{"formula": "Y2BaO2(101) surface", "sg": "I4/mmm, no. 139", "case": "7.7 Å thin film", "xc": "DFT-HSE06", "calculated bandgap [eV]": 0.00}
{"formula": "ZnCdSn2O6", "sg": "R3", "xc": "DFT-PBEsol", "remark": "doubtful", "calculated bandgap [eV]": 0.88}